Simulation summary

According to PBEsol+SOC, MoPtAgAl [F4̄3m] has a density of states within about 0.2 eV of the Fermi energy of 1.053 states/eV per atom, a largest local magnetic moment (spin contribution) of 0.772 μB and a magnitude of the largest atomic orbital magnetic moment of 0.047 μB. At the DFT (r2SCAN) level, Zn₃SSeTe [Imm2] (-1.5% [010] uniaxial strain) shows a unit cell dimension a of 4.061 Å, a lattice constant b of 4.002 Å, a lattice constant c of 17.20 Å, a mass density of 5.166 g/cm^3, an average distance from each atom to its closest neighbor of 2.440 Å and a shortest Se–X distance (X in the first shell) of 2.452 Å. According to DFT (PBEsol), Ba₄Sn₂Sb₅ [P2/m] has an enthalpy of formation of -0.76 eV/atom. According to rev-vdW-DF2, HfMo2S8 [P-3m1] (remark: doubtful: it relaxed to a cell whose proportions differ from the given one's by over 8%) has a me* of 0.82 m_e. According to DFT (PBEsol), ordered Ba₁.₅Sr₀.₅GeO₃ [P3̄m1] ((101̄0)-plane biaxial strain: -1%) has a volume per atom of 18.1 Å³ per atom. At the DFT (PBEsol) level, RuIr₈ [I4/mmm] shows a density of states within about 0.2 eV of the Fermi energy of 0.835 states/eV per atom. At the DFT (LDA) level, Cd2ZnTe3 [Immm] shows a density of states within about 0.2 eV of the Fermi energy of 0.511 states/eV per atom. According to DFT (r2SCAN), Zr4C2TeSe [P-6m2] has an enthalpy of formation of -1.25 eV/atom. According to DFT (PBEsol), Ga4BAs4Sb [R3m] has a density of states within about 0.2 eV of the Fermi energy of 0.062 states/eV per atom. According to PET-OMat-S+D3(BJ) (machine-learned potential), Mg5ZnSTe5 [P3m1] has a Hill-averaged shear modulus GH of 12.07 GPa, a modulus of elasticity (Hill average) of 32.96 GPa, a second-order elastic constant C11 of 57.43 GPa, a second-order elastic constant C12 of 34.20 GPa, a second-order elastic constant C13 of 29.23 GPa and a second-order elastic constant C33 of 67.35 GPa. According to SevenNet-0 (machine-learned potential), TlIrCrO₆ [P312] has a second-order elastic constant C44 of 11.32 GPa, an isotropic Poisson ratio (VRH) of 0.395, a longitudinal wave velocity of the polycrystalline aggregate of 3.635 km s⁻¹, a transverse sound velocity vt of the polycrystalline aggregate of 1.514 km s⁻¹ and an elastic Debye temperature θD of 220.1 K. At the OFR2 level, AuAgCo₂In₂ [P3m1] shows a net spin moment of 0.44 Bohr magnetons per atom. At the DFT (PBEsol) level, SrCo₂SiGe [I4mm] (fixed SrRh₂SiGe cell) shows a net spin moment of 0.11 Bohr magnetons per atom. According to TM, PtPd₅As [P4/mmm] has a volume per atom of 15.4 Å³ per atom. At the DFT (LDA) level, SrPb₂SnTe₃S [Pm] (fixed CaPb₂SnTe₃S cell) shows a me* of 0.31 m_e. According to PET-OMat-S (machine-learned potential), MoPd₇Pt [Imm2] has a Hill-averaged shear modulus GH of 73.22 GPa, a modulus of elasticity (Hill average) of 194.5 GPa, an isotropic Poisson ratio (VRH) of 0.328, a longitudinal wave velocity of the polycrystalline aggregate of 4.774 km s⁻¹, a transverse sound velocity vt of the polycrystalline aggregate of 2.414 km s⁻¹ and an elastic Debye temperature θD of 325.2 K.